Calculated properties

Zn3BiI3 (space group Pm) by HSE06 => formation energy -0.50 eV atom⁻¹
Hf2VTiN4 (space group Pmm2) by r2SCAN => formation energy -1.74 eV atom⁻¹
Au4SnSb (space group P4/mmm) by r2SCAN+SOC => formation energy 0.04 eV atom⁻¹
BeAg2GeO4 (space group I-4) by r2SCAN => formation energy -1.48 eV atom⁻¹
InSnSb2 (space group Cmmm) by PBEsol => formation energy 0.02 eV atom⁻¹
Ni9Ga2Ge (space group P-3m1) by HSE06 (remark: doubtful) => formation energy -0.33 eV atom⁻¹
ScPS4 (space group P-1) by MACE-MPA-0+D3(BJ) (machine-learned potential) => formation energy -1.06 eV atom⁻¹
Cd4Zn2SeS3Te2 (space group C2) by LDA (remark: doubtful: it includes the strain energy of another functional's geometry) => formation energy -0.54 eV atom⁻¹
RhSi2 (space group Fm-3m) by revTPSS => formation energy -0.51 eV atom⁻¹
NaAlSnS4 (space group I-4) by PBEsol => formation energy -0.85 eV atom⁻¹
GeS2 (space group I4/mcm) by r2SCAN+SOC => formation energy 0.04 eV atom⁻¹; vs observed: GeS2 (phase not stated): formation enthalpy = -0.4332 eV/atom (298 K)
CuAu3F8 (space group C2/m) by r2SCAN+D3(BJ) => formation energy -1.14 eV atom⁻¹
KAsF6 (space group R-3) by r2SCAN => formation energy -2.65 eV atom⁻¹
RuNi2Zn3 (space group P4/mmm) by HSE06 => formation energy -0.12 eV atom⁻¹
CuGaTeSe (space group Cc) by LDA => formation energy -0.32 eV atom⁻¹
GeGaSbSe (space group P3m1) by BEEF-vdW => formation energy -0.24 eV atom⁻¹